Computed values

DFT (r2SCAN) gives a near-interface O vacancy with added NH, for a-Al2O3 on a-InGaZnO4 (at a depth of 2.4 Å in amorphous InGaZnO4 from interface 1) (remark: one site in one model; not checked against measurements) a binding energy (positive if bound) relative to a free NH radical (charge +1 before and after) of 3.79 eV and a binding energy (positive if bound) relative to a free NH radical (charge 0 before and after) of 5.12 eV.